* Ti6GaSi (space group P-6m2): LDA density of states within about 0.4 eV of the Fermi level 1.017 states/eV per atom
* ordered Ni2Ge0.5Si0.5 (space group No. 99), neutral Si-site vacancy, 24-atom cell: LDA density of states within about 0.4 eV of the Fermi level 0.613 states/eV per atom